DFT results

compound	symmetry	system	method	Seebeck coefficient α for a doping density of 1e+18/cm³ at 900 K [uV/K]	Seebeck coefficient α for a doping density of 1e+19/cm³ at 900 K [uV/K]	Seebeck coefficient α for a doping density of 1e+20/cm³ at 900 K [uV/K]
Tb$_{2}$SnS$_{5}$	Pbam, orthorhombic	negative charge carriers (e⁻)	HSE06	-482	-308	-150